DFT results

crystal	space group	theory	remark	top zone-centre optical mode [1/cm]
monoclinic Sc₅Nb₂O₁₂	No. 12	MACE-MPA-0 (machine-learned potential)	without LO-TO splitting	707
orthorhombic BaSrSi	No. 62	DFT-PBEsol	without LO-TO splitting	219